r²SCAN gives Ca$_{2}$ZrSiO$_{6}$ (No. 123) (superlattice, 1/1 stacking) (remark: doubtful) a reciprocal of the direction-averaged inverse hole effective mass of 1.291 m₀.
GGA-PBEsol predicts that Cu2AlGaTe4 (Pc) (2 + 2 superlattice) has a reciprocal of the direction-averaged inverse hole effective mass of 0.170 m₀.
r²SCAN gives In2NbVO8 (C2/m) (2 + 2 superlattice) a reciprocal of the direction-averaged inverse hole effective mass of 1.768 m₀.
r²SCAN predicts that Zn$_{4}$S$_{2}$SeTe (No. 115) (remark: doubtful) has a reciprocal of the direction-averaged inverse hole effective mass of 0.539 m₀.
LDA gives Ba2HFI2 (P21/m) (2 + 2 superlattice) a reciprocal of the direction-averaged inverse hole effective mass of 1.213 m₀.
r²SCAN predicts that LiNbRuPb (F-43m) has a reciprocal of the direction-averaged inverse hole effective mass of 0.600 m₀.
r²SCAN gives alpha-cristobalite GeO2 (P41212) a reciprocal of the direction-averaged inverse hole effective mass of 2.637 m₀.
GGA-PBEsol gives CsAuSeS (P2/m) (4 + 4 superlattice) a reciprocal of the direction-averaged inverse hole effective mass of 1.101 m₀.
GGA-PBEsol gives LiNbO3-type magnesium titanate (No. 161) a reciprocal of the direction-averaged inverse hole effective mass of 1.851 m₀.
GLLB-SC predicts that CdZn$_{5}$Se$_{3}$S$_{3}$ (No. 146) (superlattice, 1/1 stacking) has a reciprocal of the direction-averaged inverse hole effective mass of 0.372 m₀.
HSE06+D3 predicts that In$_{2}$SeSH$_{2}$ (No. 1) (superlattice, 1/1 stacking) has a reciprocal of the direction-averaged inverse hole effective mass of 2.687 m₀.
GGA-PBEsol predicts that Sr$_{2}$Y$_{2}$CuAgSeSTe$_{4}$ (No. 8) (superlattice, 2/2 stacking) has a reciprocal of the direction-averaged inverse hole effective mass of 0.295 m₀.
TASK predicts that BaMgO$_{4}$ (No. 5) (remark: doubtful) has a reciprocal of the direction-averaged inverse hole effective mass of 2.467 m₀.
GGA-PBEsol predicts that Cs2TeSeS4 (P1) (remark: doubtful) has a reciprocal of the direction-averaged inverse hole effective mass of 1.146 m₀.
r²SCAN gives K$_{2}$ScInO$_{4}$ (No. 187) (superlattice, 2/2 stacking) a reciprocal of the direction-averaged inverse hole effective mass of 1.300 m₀ and a median optical transition energy of 8.788 eV.
GGA-PBEsol gives ordered Mo$_{0.5}$W$_{0.5}$N$_{2}$ (No. 187) (superlattice, 1/1 stacking) a reciprocal of the direction-averaged inverse hole effective mass of 0.418 m₀, a G$_{VRH}$ of 230.3 GPa, a Young's modulus (Voigt–Reuss–Hill average) of 571.2 GPa, a second-order elastic constant C$_{11}$ of 586.0 GPa, a second-order elastic constant C$_{12}$ of 190.4 GPa and a second-order elastic constant C$_{13}$ of 209.1 GPa.